The band of the bend of OH bonded to Si (mixed with the Si-O stretch of OH bonded to Si; the lower in wavenumber of 2 such; 3 modes per cell) at the reacting site before the step O-MoOCl3* + H → O-MoOCl2* + HCl (earlier: MoOCl4 binds at O-H and loses Cl as HCl) on SiO2(101) (α-cristobalite, 4.9 single silanols/nm²) (1.6 nm² cell) was studied in PBEsol (remark: such values missed their lab check in r2SCAN+rVV10), where its intensity-weighted average harmonic wavenumber equals 874 cm^-1.

dissociation of adsorbed SiH2I2 into SiH2I* and I* on the Ni/Si-terminated (111) surface of NiSi at an I precoverage of 5.2 nm⁻² (1.16 nm² cell) was studied in rev-vdW-DF2 (remark: this method missed its lab check on clean surfaces' barriers; it may split as it lands; the surface itself rearranges), where its E_TS − E_IS, with the adsorbed reactant as initial state equals 1.48 eV.

Within r²SCAN+rVV10//rev-vdW-DF2, O2 adsorbed on a Ru(10-15) slab already carrying 1.2 chd per nm² (1.69 nm² cell, chd: 1,3-cyclohexadiene) (remark: the same calculation in rev-vdW-DF2 missed its lab check on clean surfaces; an adsorbed state may be short-lived; it may split as it lands; the clean surface's cell may differ in width) is found to have a ΔE_ads relative to the clean surface (positive = weaker adsorption) of 0.11 eV.

InAlP2 (P-4m2) with Si on 12.5% of the Al sites (1.4×10²¹ cm⁻³) (ordered alloy, periodic array of neutral dopants, at the undoped r2SCAN lattice, no spin-orbit coupling) was studied in HSE06 on r²SCAN geometries (remark: not checked against measurements; unreliable, as the coarse k-mesh may polarize the carriers falsely), where its valence band edge spin splitting (minority minus majority) equals 0.007 eV and its CBM spin splitting (minority − majority) equals 0.112 eV.

Within PBEsol ΔSCF on r²SCAN+rVV10 geometries, a surface Ti atom (bonded to 5 N, and to O of the adsorbate; level with the adsorbate-free surface's top heavy atom; one of 3 alike) beside the adsorbed product of the step Ti(OiPr)4 → Ti(OiPr)3* + OiPr* on clean (100) surface of TiN (coverage 0.86 per nm²) (remark: its lab check passed, but had no case like this; not fully relaxed in its magnetic state; its calibration, in a metal, may not carry over; the product may have lower forms) is found to have a BE(Ti 2p3/2) relative to the Fermi edge with single-line experimental calibration of 454.96 eV.

Within HSE06 + one-dimensional multiphonon theory, substitutional N on the O site (N_O) in alpha-quartz GeO2 (net spin 2 μB at charge +1 and 1 μB at charge 0) (remark: the same atoms are lower as another defect; from an extrapolated curve; near or past the s-wave limit, so it only shows fast capture; such values missed their lab check badly, and real capture can be far faster) is found to have a hole capture cross section by direct multiphonon emission at room temperature for the defect in charge state 0 of 7.8e-15 cm², a hole capture cross section by direct multiphonon emission at 150 K for the defect in charge state 0 of 1.2e-14 cm², a hole capture cross section by direct multiphonon emission at 450 K for the defect in charge state 0 of 5.7e-15 cm², a direct multiphonon hole capture coefficient at room temperature for the defect in charge state 0 of 2.9e-08 cm³/s and a local Arrhenius activation energy of the cross-section for capturing a hole at charge 0, near 300 K of -0.02 eV.

the reaction Ru(CO)2* → Ru(CO)* + CO* on Ru/Si-terminated CsCl-type RuSi(110) precovered with 8.2 SiCl per nm² (0.97 nm² cell) was studied in r²SCAN+rVV10//rev-vdW-DF2 (remark: the same calculation in rev-vdW-DF2 missed its lab check on clean surfaces' barriers; the layer rearranges into a higher form than its reference, and a lower one may exist; the layer rearranges into a lower form than its reference; the layer has a lower arrangement that the search missed; the barrier may be too high, as the path starts above the reactants' lowest state; the surface itself rearranges; the search may have missed a lower arrangement of the layer; the layer is metastable; no saddle was found on the path), where its energy of the highest point on the proposed reaction path with respect to the isolated adsorbed products equals 3.62 eV.

Within rev-vdW-DF2, the band of the antisymmetric B-H stretch of BH2 bonded to B (one mode per cell) at the reacting site after the step Si-H* + B2H6 → Si-B2H5* + H2 on H-passivated Si(100)-2×1 surface made up of H–Si–Si–H dimers (1.2 nm² cell) (remark: not checked against measurements; the product may have lower forms) is found to have an IR intensity per cell with the field normal to the surface of 44 km/mol.

The reaction Ge-Ge + HCl → Ge-Cl + H-Ge of one molecule with one Ge-Ge bond in amorphous GeSe (at one 2.58 Å bond picked for a low transition state, with the attacked Ge bonded to 3 Se and 1 Ge, and the leaving Ge to 1 Se and 2 Ge at angles of 93° and 97° to the bond) was studied in r²SCAN+rVV10 (remark: a learned potential made the glass; the attacked bond doesn't fully break), where its zero-point energy correction to the transition-state energy relative to the free gas and the empty glass equals -0.03 eV and its zero-point energy correction to the reaction energy (relative to the free gas and the empty glass) equals 0.06 eV.

An O atom (bonded to 1 Ga and 2 Zn at 1.81 to 1.96 Å) in gallium zinc oxide (amorphous, 1 Ga per 2 Zn) (defect-free, quenched sample 3) was studied in HSE06 on r²SCAN geometries (remark: such values missed their lab check; a learned potential made the glass), where its C_Q(¹⁷O) equals 4.54 MHz.

Within transition-state theory on PBEsol, the isolated Ru adatom on Pd(111) at an A step (square microfacet) (remark: the same calculation in r2SCAN+rVV10 missed its lab check on barriers; the adatom is metastable, as it's lower once it enters or rearranges the surface) is found to have a k_hop,down per path (T = 25 °C) of 0.36 s⁻¹, a k_hop,down per path (T = 100 °C) of 140 s⁻¹, a k_hop,down per path (T = 250 °C) of 120000 s⁻¹ and a k_hop,down per path (T = 400 °C) of 4.9e+06 s⁻¹.

The band of the rock of CH3 bonded to Si (the 3rd highest in wavenumber of 3 such; one mode per cell) at the reacting site before the step SiMe3* → SiMe2* + Me* (earlier: SiMe3(NMe2) dissociates at its bond to NMe2) on bare Al(111) surface (1.1 nm² cell) was studied in rev-vdW-DF2 (remark: not checked against measurements), where its IR intensity per cell with the field normal to the surface equals 0.1 km/mol.

outward diffusion of H at the Pt(111) surface (2.1 H atoms/nm², from its most stable site 2.15 to 4.3 Å deep to that up to 2.15 Å deep) was studied in r²SCAN+rVV10 on rescaled rev-vdW-DF2 geometries (remark: not checked against measurements; not the effective barrier, as the route passes a lower minimum that would trap the atom), where its energy of the saddle point relative to the starting site, without zero-point energy equals 0.03 eV.

H interstitial in amorphous In-Ga-Zn-O (In:Ga:Zn = 4:1:1) (174-atom sample no. 1) was studied in r²SCAN + transition-state theory (remark: a learned potential made the glass; the activation energy is too high, to judge by measurements), where its log10 of the defect diffusion coefficient in cm²/s for charge state +1 at 100 °C equals -20.2, its log10 of the defect diffusion coefficient in cm²/s for charge state +1 at 200 °C equals -16.1, its log10 of the defect diffusion coefficient in cm²/s for charge state +1 at 300 °C equals -13.5 and its log10 of the defect diffusion coefficient in cm²/s for charge state +1 at 400 °C equals -11.6.

Within HSE06, an As vacancy with added H near the interface of Al2O3 on cation-terminated In0.5Ga0.5As(001) (7.9 Å into the In0.5Ga0.5As from interface 1, the upper cation-terminated (001) face of In0.5Ga0.5As against Al2O3) (remark: one site in one model; not checked against measurements) is found to have an E_b(H) at constant q = +1 (vs. free H atom, E_b > 0 means bound) of 1.90 eV, an E_b(H) at constant q = 0 (vs. free H atom, E_b > 0 means bound) of 2.82 eV, an energy cost of removing the bound H as a free atom with the Fermi energy at the valence band edge E_v of In0.5Ga0.5As of 2.32 eV, a binding energy with respect to free atomic hydrogen for a mid-gap Fermi level in In0.5Ga0.5As (positive means favourable) of 2.33 eV and a binding energy with respect to free atomic hydrogen for a Fermi level at the In0.5Ga0.5As conduction-band edge (positive means favourable) of 2.59 eV.

Within LDA, RP-phase Sr5Ti4O13 with 2 Ca_Sr per 2 f.u. (lowest arrangement found, stress-free, space group Cc, the ideal Ruddlesden-Popper cell's axes a ≤ b, single domain at 0 K and fixed strain) (remark: the same calculation in r2SCAN+rVV10 missed its lab check; functionals disagree over twofold along one direction; the cell is polar, so this may be a frozen ferroelectric's response) is found to have a smallest principal static dielectric constant ε_s,min of 43.7, an intermediate principal static relative permittivity of 143 and a maximum principal static relative permittivity of 179.

The band of the Ti-Cl stretch of Cl bonded to Ti (one mode per cell) at the reacting site after the step TiCl4 → TiCl3* + Cl* on bare Rh(111) surface (1.0 nm² cell) was studied in PBEsol (remark: the product may have lower forms), where its mean bond length ⟨r⟩ of the stretching bonds equals 2.206 Å.

Within r²SCAN-D4//ωB97X-D3(BJ), the gas-phase ion-pair formation e⁻ + MgCp(OtBu) → Mg(OtBu)⁺ (rearranged) + Cp⁻ + e⁻ (remark: not checked against measurements) is found to have a 0 K thermochemical threshold energy of 8.77 eV.

the reaction dmap* + CH3CH2OH* → Hdmap* + CH3CH2O* on Cu(111) (Hdmap: 1-dimethylamino-2-propanol, dmap: 1-dimethylamino-2-propoxide) was studied in RPBE//rev-vdW-DF2, where its activation barrier with respect to the separately adsorbed reactants equals 0.20 eV.

Within PBEsol ΔSCF on r²SCAN+rVV10 geometries, a W atom (in Cl3W; bonded to 3 Cl, and to 4 Ir of the surface) of the adsorbed product of the step WCl4* → WCl3* + Cl* (earlier: WCl5 dissociates at its bond to Cl) on pristine Ir(111) (coverage 0.98 per nm²) (remark: not checked against measurements; the product may have lower forms; less sure for a transition metal in a compound) is found to have a work-function-corrected W 4f7/2 binding energy shift vs. W with 6 bonded F neighbours in WF6 vapour (Φ of the adsorbate-free surface added) of -7.27 eV.

B1 SrO with 2 substitutional Mg on the Sr sublattice per 16-formula-unit supercell (one quasi-random cell, stress-free) was studied in LDA (remark: not checked against measurements), where its energy relative to 0.875 rock-salt SrO + 0.125 rock-salt MgO equals 172.1 meV per formula unit.

Within r²SCAN+rVV10//rev-vdW-DF2, the reaction SiN(CH3)2* + H* → HN(CH3)2* + Si* on Si/Ti-terminated Ti5Si3(0001) (remark: not checked against measurements; run without spin, with rev-vdW-DF2's change with spin added; the program warned about an electronic state) is found to have a surface reaction energy ΔE, each adsorbate in its own cell of 1.33 eV.

Within r²SCAN+rVV10, the reaction Zn-O + HBr → Zn-Br + H-O of one molecule with one Zn-O bond in amorphous InGaZnO4 (at one 1.92 Å bond picked for a low transition state, with the attacked Zn bonded to 4 O, and the leaving O to 2 Ga and 1 Zn at angles of 122° and 123° to the bond) (remark: a learned potential made the glass; other bonds change too; the molecule falls apart with no barrier; the attacked bond doesn't fully break; includes a lasting rearrangement of the glass) is found to have a zero-point energy correction to the reaction energy (relative to the free gas and the empty glass) of 0.13 eV.

Within r2SCAN, an O atom (bonded to 2 In and 2 Zn; 3.25 Å from the defect) at interstitial H (charge -1; as H on metal; nearest metals Zn at 1.6 Å, Zn at 1.7 Å, In at 3.0 Å, Zn at 3.0 Å and In at 3.1 Å) in indium zinc oxide (amorphous, 1 In per 3 Zn) (remark: not checked against measurements; a learned potential made the glass; the structure isn't a minimum in HSE06; usually not the lowest form at this charge; without the cell's charged background, about 0.2 eV higher per unit of positive charge; with the core hole its sign may differ) is found to have an O 1s BE shift (initial state only) vs. mean O BE of the defect-free film of -0.20 eV and a ΔE_B(O 1s, initial state) with respect to the same site in the defect-free cell of -0.05 eV.